formula; system; theory; remark; E_segr vs the same defect in bulk TiSi2 (<0 = bound) [eV]
diffusion of the Si vacancy along the coincidence interface of C54 TiSi2(001) with Ru(0001); matched at 1:3 surface cells, rotated by 29.9°, Ru strained by 2% and 1.4%, with a the shortest axis and c the longest; GGA-PBEsol; "the same calculation in r2SCAN missed its lab check; an idealized interface"; -0.58